{"compound": "La₅Sn₃", "space_group": "P6₃/mcm", "method": "r2SCAN meta-GGA", "remark": "doubtful: the average over energy may be far from the value at the Fermi level itself, and can even change the other way", "density of states within about 0.4 eV of the Fermi level [states/eV per atom]": 0.901}
{"compound": "Hf₂VN₃", "space_group": "P2/m", "system": "+2.4% (001) biaxial strain, out-of-plane dimension fixed", "method": "MACE-MPA-0 (machine-learned potential)", "energy relative to the unstrained cell [meV/atom]": 20.18, "mean in-plane stress, positive in tension [GPa]": 11.57}
{"compound": "PNiSe3", "space_group": "C2/m", "system": "at 4.5 GPa", "method": "DFT-LDA", "density of states within about 0.2 eV of the Fermi level [states/eV per atom]": 0.682}
{"compound": "anatase (TiO₂)", "method": "r2SCAN meta-GGA", "calculated smallest direct gap [eV]": 2.865, "measured": "smallest direct gap 3.5 eV (anatase)"}
{"compound": "CrGa₄", "space_group": "C2/m", "system": "under biaxial strain of +1% in the (001) plane", "method": "DFT (PBE)", "density of states within about 0.4 eV of the Fermi level [states/eV per atom]": 0.493, "largest spin moment on one atom [μB]": 2.492, "energy relative to the unstrained cell [meV/atom]": 0.989, "mean in-plane stress, positive in tension [GPa]": 1.040}
{"compound": "WSe₂", "system": "2D sheet", "method": "HSE03", "work function [eV]": 4.37}
{"compound": "TiTaNbCo9", "space_group": "P4mm", "method": "MACE-MPA-0 (machine-learned potential)", "bulk modulus [GPa]": 216}
{"compound": "Al4TeSeS2", "space_group": "P3m1", "system": "+1.5% biaxial strain in the (0001) plane", "method": "r2SCAN+D3(BJ)", "calculated band gap [eV]": 1.14}